Calculated properties

cubic PtIrSi (No. 216) by RPA@r²SCAN -> E_form -0.62 eV/atom